DFT results

an anatase-type ZrO2(101) slab in I41/amd was studied in r2SCAN, where its ionization potential (IP) equals 7.45 eV.
The (111) surface of Ba2AuSb in Fm-3m was studied in r2SCAN+rVV10, where its ionization potential (IP) equals 3.01 eV.
an orthorhombic ScAlO3(011) slab in Cmcm was studied in r2SCAN, where its ionization potential (IP) equals 7.68 eV.
an orthorhombic Li2Fe2Ru2O9(100) slab in Pbcn was studied in r2SCAN, where its ionization potential (IP) equals 5.52 eV.
Within r2SCAN+rVV10, a triclinic CaSbAs2(001) slab in P-1 is found to have an ionization potential (IP) of 3.64 eV.
Within r2SCAN, the (101) surface of Ge in P43212 is found to have an ionization potential (IP) of 5.13 eV. As measured, Ge (phase not stated) has an ionisation energy of 4.8 eV (photothreshold).
a monoclinic K3SiTe3(010) slab in C2/m was studied in r2SCAN, where its ionization potential (IP) equals 3.34 eV.
Within r2SCAN+rVV10, a cubic Sn3Sb4(100) slab in P-43m is found to have an ionization potential (IP) of 4.68 eV.
Within r2SCAN, a rhombohedral MgTiO2(10-14) slab in R-3m is found to have an ionization potential (IP) of 1.55 eV.
The (100) surface of ScMoF6 in Fm-3m was studied in r2SCAN, where its ionization potential (IP) equals 6.06 eV.
an orthorhombic Li5MgSbTe2(010) slab in Imm2 was studied in r2SCAN+rVV10, where its ionization potential (IP) equals 4.45 eV.
Within r2SCAN, a monoclinic CuHg2NiO4(110) slab in P2/c is found to have an ionization potential (IP) of 4.80 eV.
a trigonal MgTe(0001) slab in P-3m1 was studied in r2SCAN+rVV10, where its ionization potential (IP) equals 5.98 eV.
Within r2SCAN, the (120) surface of BiGaO3 in Pnma is found to have an ionization potential (IP) of 5.91 eV.
Within r2SCAN, an orthorhombic Sr2Bi2O7(100) slab in Imma is found to have an ionization potential (IP) of 5.87 eV.
Within r2SCAN+rVV10, a tetragonal LiBa2BiO(101) slab in P4/mmm is found to have an ionization potential (IP) of 2.45 eV.
a rhombohedral NaBi2InSe4(0001) slab in R-3m was studied in r2SCAN+rVV10, where its ionization potential (IP) equals 5.20 eV.
Within r2SCAN+U, a rhombohedral AlCr7O12(0001) slab in R-3 is found to have an ionization potential (IP) of 5.65 eV.
a trigonal NiCoMnMo4B7N7SeS7Br3Cl3(0001) slab in P-3 was studied in r2SCAN+rVV10, where its ionization potential (IP) equals 6.01 eV.
Within r2SCAN, a rhombohedral Ca2Fe6O11(0001) slab in R-3m is found to have an ionization potential (IP) of 3.04 eV.
The (100) surface of Ag2SnTe2S in Cmc21 was studied in r2SCAN+rVV10, where its ionization potential (IP) equals 5.12 eV.
Within r2SCAN, a monoclinic K3BiO4(10-1) slab in P2/c is found to have an ionization potential (IP) of 4.39 eV.
Within r2SCAN, a monoclinic AgHg6InSi4O4F24(100) slab in C2 is found to have an ionization potential (IP) of 8.27 eV.
The (010) surface of Mo2NF3 in Amm2 was studied in r2SCAN+U, where its ionization potential (IP) equals 4.53 eV.
Within r2SCAN, an orthorhombic Y3GeO7(011) slab in C2221 is found to have an ionization potential (IP) of 6.11 eV.
Within r2SCAN+rVV10, a rhombohedral TlH3Br4(10-10) slab in R-3c is found to have an ionization potential (IP) of 6.46 eV.
The (111) surface of BaAl2I8 in P-4n2 was studied in r2SCAN, where its ionization potential (IP) equals 5.97 eV.
Within r2SCAN, a tetragonal NaBaTaReO6(001) slab in P42/mmc is found to have an ionization potential (IP) of 2.51 eV.
The (110) surface of Zn2Ti3O8 in P21/c was studied in r2SCAN, where its ionization potential (IP) equals 7.43 eV.
Within r2SCAN, an orthorhombic BiPO4(021) slab in Cmcm is found to have an ionization potential (IP) of 6.91 eV.
The (20-1) surface of CsFeSe2 in C2/m was studied in r2SCAN+rVV10, where its ionization potential (IP) equals 4.30 eV.
Within r2SCAN, a monoclinic K2Ba3Fe8Co2As10(101) slab in C2/m is found to have an ionization potential (IP) of 3.75 eV.